Calculated properties

Within optB88-vdW//rev-vdW-DF2, the (101) surface of platinum monosilicide (PtSi) (Pnma) (outer planes as cut: Si/Pt2/Pt/Pt at depths of 0.0/0.2/1.7/1.8 Å, axes: 5.7 × 3.6 × 6.0 Å) (remark: not checked against measurements) is found to have a surface formation energy (at mid-range chemical potentials) of 1.6 J m⁻².